transition-state theory on r2SCAN+rVV10 gives one H2 molecule in MgSiO3 glass (bottleneck of one cell, ring = 1 Mg + 4 Si + 5 O, d(bottleneck center–nearest atom) = 1.74 Å in the unperturbed host, guest–host d_min = 2.10 Å for H···O) (remark: not checked against measurements; a learned potential made the glass; uncertain by an order of magnitude or more; a real film may be far more permeable) a common logarithm of that cell's permeation coefficient in mol/(m s Pa) for a dilute gas at 25 °C of -38.1, a common logarithm of that cell's permeation coefficient in mol/(m s Pa) for a dilute gas at 200 °C of -29.1, a common logarithm of that cell's permeation coefficient in mol/(m s Pa) for a dilute gas at 400 °C of -24.5 and a common logarithm of that cell's permeation coefficient in mol/(m s Pa) for a dilute gas at 900 °C of -19.8.
transition-state theory on r2SCAN+rVV10 predicts that one NH3 molecule in porous carbon-doped oxide (SiCOH) with a methyl-to-silicon ratio of 2:3 (Si27C18O45H54 supercell) (bottleneck geometry for a single cell: centre to nearest atom of the empty glass 1.95 Å, shortest guest–glass separation H···H 2.35 Å) (remark: not checked against measurements; the glass is a bond-switching model; what the saddle joins is unconfirmed; one of the path's saddles is unconfirmed, so the barrier may be too low; a lower path may be missing; uncertain by an order of magnitude or more; a real film may be far more permeable) has a common logarithm of that cell's permeation coefficient in mol/(m s Pa) for a dilute gas at 25 °C of -11.8, a common logarithm of that cell's permeation coefficient in mol/(m s Pa) for a dilute gas at 200 °C of -12.4 and a common logarithm of that cell's permeation coefficient in mol/(m s Pa) for a dilute gas at 400 °C of -12.6.
transition-state theory on r2SCAN+rVV10 predicts that one N2 molecule in densified non-crystalline SiO2 (in the ring of 8 Si and 8 O forming one cell's limiting constriction, whose centre lies 1.95 Å from the nearest atom of the undistorted network, shortest contact 2.39 Å for N···O) (remark: not checked against measurements; the glass is a bond-switching model; uncertain by an order of magnitude or more; a real film may be far more permeable) has a common logarithm of that cell's permeation coefficient in mol/(m s Pa) for a dilute gas at 25 °C of -37.8, a common logarithm of that cell's permeation coefficient in mol/(m s Pa) for a dilute gas at 200 °C of -29.5, a common logarithm of that cell's permeation coefficient in mol/(m s Pa) for a dilute gas at 400 °C of -25.2 and a common logarithm of that cell's permeation coefficient in mol/(m s Pa) for a dilute gas at 900 °C of -20.7.
transition-state theory on r2SCAN+rVV10 predicts that one NO molecule in fluorinated silicate glass (SiOF) containing 7 at.% F (Si36F8O68 cell) (diffusion bottleneck in one simulation cell, ring of 9 Si + 9 O, center 1.58 Å from the nearest unperturbed host atom, closest contact d(N–F) = 2.38 Å) (remark: not checked against measurements; the glass is a bond-switching model; the search can miss sites where the gas takes an electron or reacts; a lower path may be missing; uncertain by an order of magnitude or more; a real film may be far more permeable) has a common logarithm of that cell's permeation coefficient in mol/(m s Pa) for a dilute gas at 25 °C of -26.4, a common logarithm of that cell's permeation coefficient in mol/(m s Pa) for a dilute gas at 200 °C of -22.4, a common logarithm of that cell's permeation coefficient in mol/(m s Pa) for a dilute gas at 400 °C of -20.3 and a common logarithm of that cell's permeation coefficient in mol/(m s Pa) for a dilute gas at 900 °C of -18.0.
transition-state theory on r2SCAN+rVV10 predicts that one triplet O2 molecule in hydrogenated amorphous carbon (a-C:H) with 36% H (modelled as C96H54) (at one cell's bottleneck, centred 1.8 Å from the nearest atom of the undisturbed glass, closest contact O to H 1.86 Å) (remark: not checked against measurements; the glass is a bond-switching model; the search can miss sites where the gas takes an electron or reacts; may hold only below about 10^5 Pa; another electronic state may be lower; a lower path may be missing; uncertain by an order of magnitude or more; a real film may be far more permeable) has a common logarithm of that cell's permeation coefficient in mol/(m s Pa) for a dilute gas at 25 °C of -29.6.
transition-state theory on PBE0-D3(BJ) on r2SCAN+rVV10 geometries predicts that one NH3 molecule in amorphous SiO2 with one OH group per six Si atoms (Si36O75H6 model) (remark: not checked against measurements; the glass is a bond-switching model; may hold only below about 10^-1 Pa; uncertain by an order of magnitude or more; a real film may be far more permeable; in some cells what the saddle joins is unconfirmed, or the barrier is only a lower bound for its path, or a lower path may be missing, or one of the path's saddles is unconfirmed, so the barrier may be too low) has a log10 P (P in mol m⁻¹ s⁻¹ Pa⁻¹, dilute gas, 25 °C, median of 5 cells) of -22.5.
transition-state theory on r2SCAN+rVV10 gives one CH4 molecule in non-crystalline SiOCN with 11 atom % H (represented by Si40O40N18C10H14) (bottleneck of one cell, ring = 7 Si + 2 N + 5 O, d(bottleneck center–nearest atom) = 1.83 Å in the unperturbed host, guest–host d_min = 1.96 Å for H···O) (remark: not checked against measurements; the glass is a bond-switching model; may hold only below about 10^5 Pa; uncertain by an order of magnitude or more; a real film may be far more permeable) a common logarithm of that cell's permeation coefficient in mol/(m s Pa) for a dilute gas at 25 °C of -68.7.
transition-state theory on r2SCAN on r2SCAN+rVV10 geometries gives one N2 molecule in borophosphosilicate glass with three B and two P to 14 Si (modelled as Si28B6P4O75) (remark: not checked against measurements; the glass is a bond-switching model; uncertain by an order of magnitude or more; a real film may be far more permeable) a log10 P (P in mol m⁻¹ s⁻¹ Pa⁻¹, dilute gas, 25 °C, median of 5 cells) of -36.0, a log10 P (P in mol m⁻¹ s⁻¹ Pa⁻¹, dilute gas, 200 °C, median of 5 cells) of -28.2, a log10 P (P in mol m⁻¹ s⁻¹ Pa⁻¹, dilute gas, 400 °C, median of 5 cells) of -24.2 and a log10 P (P in mol m⁻¹ s⁻¹ Pa⁻¹, dilute gas, 900 °C, median of 5 cells) of -20.0.